Within DFT (r2SCAN), Co2 Ni9 Zn1 (P4/mmm, #123) is found to have a nearest-neighbour Co–Ni distance of 2.44 Å, a Ni–Ni nearest-neighbor distance of 2.47 Å and a nearest-neighbour Ni–Zn distance of 2.47 Å.
Within r2SCAN+rVV10, Rb2LaPuSe4 (P2/m) is found to have a nearest-neighbour Pu–Se distance of 2.96 Å, a nearest-neighbour La–Se distance of 3.01 Å and a nearest-neighbour Rb–Se distance of 3.42 Å.
Cl1 Cs1 O3 S1 (P21/c, #14) was studied in DFT (r2SCAN), where its nearest-neighbour S–O distance equals 1.44 Å, its nearest-neighbour S–Cl distance equals 2.15 Å and its nearest-neighbour Cs–O distance equals 3.14 Å.
Within DFT (r2SCAN), Ni4 Sr3 Zn2 (C2/m, #12) is found to have a nearest-neighbour Ni–Zn distance of 2.42 Å and a nearest-neighbour Sr–Ni distance of 2.89 Å.
Within r2SCAN+U+rVV10, Bi1 Cl6 Ni1 Tl1 (P312, #149) is found to have a nearest-neighbour Ni–Cl distance of 2.43 Å, a nearest-neighbour Bi–Cl distance of 2.72 Å and a nearest-neighbour Tl–Cl distance of 3.14 Å.
Within r2SCAN+rVV10, Br5 Hg1 Pt1 (C2/c, #15) is found to have a nearest-neighbour Pt–Br distance of 2.45 Å and a nearest-neighbour Hg–Br distance of 2.70 Å.
Ga3 La4 Sn1 (Pmm2, #25) was studied in DFT (r2SCAN), where its Ga–Ga nearest-neighbor distance equals 2.67 Å, its nearest-neighbour Ga–Sn distance equals 2.78 Å, its nearest-neighbour La–Ga distance equals 3.27 Å and its nearest-neighbour La–Sn distance equals 3.30 Å.
Within r2SCAN+U, Cs2Mn3InF12 (R-3m) is found to have a nearest-neighbour Mn–F distance of 1.99 Å, a nearest-neighbour In–F distance of 2.08 Å and a nearest-neighbour Cs–F distance of 3.29 Å.